At the one-shot HSE06 on r2SCAN+rVV10 orbitals and geometries level, a free-standing (101) film of 2 cation layers cut from tetragonal (P42/nmc) Hf0.5Zr0.5O2 (indexed on a 3.6 × 3.6 × 5.2 Å cell, Hf and Zr in alternate planes, with 4 H2O taken up on each face per 45 Å² cell) (remark: not checked against measurements; sensitive to the arrangement of H; the k-mesh can miss a band edge) shows an ionisation energy (mean of both faces) of 6.74 eV, an electron affinity (mean of both faces) of 0.98 eV and a theoretical band gap (counting any surface states) of 5.76 eV.
At the HSE06 on r2SCAN geometries level, an O atom (bonded to 1 In and 2 Ga at 1.83 to 2.29 Å) in amorphous oxide with a metal composition of In:Ga:Zn = 2:2:1 (melt-quench model no. 8, without defects) (remark: such values missed their lab check; a learned potential made the glass) shows a quadrupole coupling C_Q of ¹⁷O of 5.50 MHz.
At the RPBE//rev-vdW-DF2 level, the Ir(111) surface reaction AlH₃(N(CH₃)₃) → AlH₃ + N(CH₃)₃ (all species adsorbed) (remark: it probably has a faster way to split; only an estimate, as no saddle converged) shows an activation barrier from the adsorbed reactant of 1.56 eV and an energy of the transition state relative to the gas-phase reactant of -1.77 eV.
According to RPBE//rev-vdW-DF2, the elementary step TaBr₅* + * → TaBr₄* + Br* on TaSi₂(101̄2) with Si termination has an activation barrier from the adsorbed reactant of 0.32 eV and an energy of the transition state relative to the gas-phase reactant of -0.01 eV.
According to ωB97M-V/SMD//B3LYP-D4, the second intermediate in the aqueous cleavage of the Si-Ge bond of SiHF2-GeH3 (a cluster model of SiGe) by HF2⁻ (3 further explicit waters, etchant at 1 mol/L, associative path; at this point: adduct) has a Si-Ge Wiberg bond order (bond to the leaving group) of 0.74, an intrinsic atomic orbital charge on the central Si of 1.48 e and an intrinsic atomic orbital charge on the leaving Ge of 0.02 e.
At the DD-r2SCAN + one-dimensional multiphonon theory with HSE06 coupling level, the (La_Hf + v_O) complex in monoclinic HfO₂ (3-coordinate O site, mean O–Hf bond length 2.08 Å, spin-only moments 1 μB (charge 0) and 0 μB (charge -1)) (remark: other routes probably dominate; such values missed their lab check badly, and real capture can be far faster) shows a direct multiphonon capture cross-section at 300 K (electron capture at charge 0) of 1.6e-17 cm².
At the r2SCAN+rVV10 level, monoclinic P21/c ZrO₂ with 12.5% cation-site Sb doping and 3.12% of O sites vacant for charge compensation (stress-free, Zr₂₈Sb₄O₆₂ SQS supercell, one configuration) shows a monoclinic angle of 98.6 degrees and a volume per cation site of 35.88 Å³.
According to RPBE//rev-vdW-DF2, the reaction C6H6* → cyclo[CCHCHCHCHCH]* + H* on Si-terminated C49-TiSi2(021) (axes a < c < b) (remark: not checked against measurements) has a reaction energy (each species adsorbed separately) of -0.01 eV.
According to PBEsol + Boltzmann transport with a constant mean free path, Ti₂SnC MAX phase (P6₃/mmc, #194) (r2SCAN lattice parameters and atomic positions) (remark: the same calculation in r2SCAN missed its lab check; so anisotropic that a polycrystal's value can lie far from the mean) has an ordinary weak-field Hall coefficient at 295 K (negative if electron-like) (field along a) of -1.90 ×10⁻¹⁰ m³/C, an ordinary weak-field Hall coefficient at 295 K (negative if electron-like) (field along c) of -1.19 ×10⁻¹⁰ m³/C and an ordinary weak-field Hall coefficient at 295 K (negative if electron-like) (averaged over directions) of -1.66 ×10⁻¹⁰ m³/C.
At the PBE0-D3(BJ)//ωB97X-D3(BJ) level, gaseous Cu(CO) (name: carbonylcopper) (remark: not checked against measurements; a ground state's spin is unsure) shows an adiabatic electron affinity (the anion is in loosely held pieces) of 0.65 eV and an anion vertical detachment energy (the anion is in loosely held pieces) of 1.16 eV.
At the ωB97M-V//r2SCAN+rVV10 with a CCSD(T) cluster correction level, the reaction SiH3* → SiH2* + H* (decomposition of an adsorbed fragment; the group's H moves to a surface C atom that is two bonds from its site) at two neighbouring top atoms (C-SiH3 and bare C) on 4H-SiC(0001̄), otherwise H-terminated (0.98 nm² supercell) (remark: r2SCAN+rVV10 missed its lab check on barriers) shows an activation barrier of 0.81 eV and a reverse barrier of 1.34 eV.
According to LC-ωPBE-D3(BJ)/SMD//B3LYP-D4, F⁻-induced Si–N bond scission in Si(NHSiH₃)₂(NH₂)-NHSiH₃ (a cluster representing silicon nitride) in water (associative pathway, 3 additional explicit waters, etchant concentration 1 mol/L) (remark: this method missed its lab check) has a Gibbs energy of the reactant complex relative to the separated reactants (25 °C) of 22.4 kJ/mol, a Gibbs energy of the first transition state relative to the separated reactants (Si-F forms, 25 °C) of 58.9 kJ/mol, a Gibbs energy of the first intermediate relative to the separated reactants (adduct, 25 °C) of 49.0 kJ/mol, a Gibbs energy of the second transition state relative to the separated reactants (H transfer, 25 °C) of 77.2 kJ/mol, a Gibbs energy of the second intermediate relative to the separated reactants (adduct, 25 °C) of 76.6 kJ/mol and a Gibbs energy of the third transition state relative to the separated reactants (Si-N breaks, 25 °C) of 89.1 kJ/mol.
At the r2SCAN-D4//ωB97X-D3(BJ) level, gaseous HfCp2(OH) (name: bis(cyclopentadienyl)(hydroxo)hafnium) (remark: not checked against measurements) shows a vertical ionization energy of 5.67 eV and an adiabatic ionization energy of 5.61 eV.
According to ωB97M(2)//PBE0-D3(BJ), the gas-phase reaction IrF5 + SiH4 → IrHF4 + SiH3F (remark: not checked against measurements; spin-orbit coupling is treated only roughly; a ground state's spin is unsure) has a reaction enthalpy at 298 K of -272.4 kJ/mol.
At the HSE06+rVV10 on r2SCAN+rVV10 geometries level, one Rh atom on free-standing pristine monolayer GaS (remark: the same calculation in r2SCAN+rVV10 missed its lab check) shows a binding energy (at its deepest site, against the free atom, positive if bound) of 4.53 eV.
According to r2SCAN with HSE06 band edges, W_Ti in anatase TiO₂ (I4₁/amd, #141) (remark: a further charge may be stable) has a highest stable charge of 2 e and a lowest stable charge of 1 e.